{"formula": "the Si adatom on Si-terminated C11b MoSi2(112)", "case": "top atoms shifted to the lowest form found in the cut's own cell", "xc": "RPBE + transition-state theory with r²SCAN vibrations", "remark": "the same calculation in r2SCAN missed its lab check on pure metals' adatoms; a lower path may exist; may depend on the cell's size; this form of the face wouldn't be stable in equilibrium", "log10 of the defect diffusivity along [11-1] in cm²/s at 300 °C": -8.6}